First-principles data

r²SCAN+rVV10 shifted to the HSE06 gap predicts that orthorhombic H2SeO3 [P212121, No. 19] has an a-axis refractive index at 589 nm of 1.83, an index of refraction along b at a wavelength of 589 nm of 1.79 and a nc(589 nm) of 1.69.
r²SCAN shifted to the HSE06 gap gives tetragonal Cu10ZnFe4Sn5S20 [I-42m, No. 121] a refractive index at 589 nm (E ⊥ c) of 3.47 and a nc(589 nm) of 3.69.
r²SCAN shifted to the HSE06 gap gives triclinic ErWO4Br [P-1, No. 2] a n (λ = 589 nm, E at 15° to b) of 1.94, a real part of the refractive index at 589 nm with the electric field 20° off the a axis of 2.01 and a refractive index at 589 nm normal to the ab plane of 2.05.
r²SCAN shifted to the HSE06 gap gives orthorhombic yttrium silver indium sulfide YAg2InS4 [Imma, No. 74] an a-axis refractive index at 589 nm of 3.01, an index of refraction along b at a wavelength of 589 nm of 3.14 and a nc(589 nm) of 3.05.
r²SCAN shifted to the HSE06 gap predicts that NaNp2F9 [Pnma] has an a-axis refractive index at 589 nm of 1.64, an index of refraction along b at a wavelength of 589 nm of 1.62 and a nc(589 nm) of 1.61.
r²SCAN+rVV10 shifted to the HSE06 gap gives monoclinic cesium praseodymium samarium selenide Cs3Pr2SmSe6 [C2/m, No. 12] a refractive index at 589 nm normal to the ab plane of 2.36, an index of refraction along b at a wavelength of 589 nm of 2.49 and an a-axis refractive index at 589 nm of 2.49.
r²SCAN shifted to the HSE06 gap predicts that orthorhombic YBO3 [Pnma, No. 62] has an a-axis refractive index at 589 nm of 1.74, an index of refraction along b at a wavelength of 589 nm of 1.79 and a nc(589 nm) of 1.75.
r²SCAN+rVV10 shifted to the HSE06 gap predicts that monoclinic Tl3ScSb2S6 [C2/m, No. 12] has a real part of the refractive index at 589 nm with the electric field 42° off the a axis of 4.51, a refractive index (589 nm, 25° from c) of 4.61 and an index of refraction along b at a wavelength of 589 nm of 4.65.